added oxygen atom in amorphous Al60Ti40, in one cell, at the highest saddle of the easiest endless path, with nearby atoms Al 1.83, Ti 1.91, Ti 1.98, Al 2.00 Å away by r2SCAN (remark: a learned potential made the glass) → O partial volume (approx.) 9.1 Å³, change in the cell's magnetic moment on adding O 0.17 μB, largest displacement magnitude among host atoms (on Ti) 0.29 Å